Simulation summary

Within DFT-r2SCAN, TaPd2 (space group Immm, No. 71) (uniaxial strain ε = -2.25% along [001]) is found to have a longest distance from Ta to its first shell of neighbours of 2.869 Å and a mean transverse strain of 0.702 %.